Computed values

PBEsol ΔSCF on r²SCAN+rVV10 geometries run on gaseous antimony triiodide (SbI3), Sb atom (bonded to 3 I), isolated molecule (remark: its lab check passed, but lacked some of these elements) finished: Sb 3d5/2 BE shift from Sb with 3 bonded H neighbors in SbH3 vapor = 0.99 eV
PBEsol ΔSCF on r²SCAN+rVV10 geometries run on gaseous trimethylantimony (SbMe3), Sb atom (bonded to 3 C), single molecule in vacuum (remark: its lab check passed, but lacked some of these elements) finished: Sb 3d5/2 BE shift from Sb with 3 bonded H neighbors in SbH3 vapor = -1.12 eV
r²SCAN ΔSCF on r²SCAN+rVV10 geometries run on gaseous tris(trimethylsilyl)antimony (Sb(SiMe3)3), Sb atom (bonded to 3 Si), single molecule in vacuum (remark: its lab check passed, but lacked some of these elements) finished: Sb 3d5/2 BE shift from Sb with 3 bonded H neighbors in SbH3 vapor = -2.58 eV, initial-state component of the Sb 3d5/2 binding energy shift with respect to Sb coordinated by 3 H atoms in gaseous SbH3 = -1.26 eV, screening term in ΔEB(Sb 3d5/2) relative to Sb bound to 3 H in SbH3(g) = -1.32 eV